Formula	Symmetry	System	Theory	Remark	Result
cobalt metal (Co)	P6$_{3}$/mmc	isolated [0001] wire in vacuum, 0.45 nm in diameter,, 6 atoms per repeat	RPBE on rescaled PBEsol geometries	-	Fermi-level DOS per atom 2.40 states/(eV atom)
amorphous InGaZnO4	-	O atom (bonded to 3 In and 1 Ga; 3.99 Å from the defect) at an O vacancy holding one H (charge +1; as H on metal; the missing O was bonded to 1 In and 2 Ga; nearest metals Ga at 1.9 Å, Ga at 2.1 Å, In at 2.3 Å, Zn at 2.8 Å and Zn at 3.1 Å)	LAK on r2SCAN geometries	such values missed their lab check; a learned potential made the glass; includes a lasting rearrangement of the glass	¹⁷O C_Q 3.32 MHz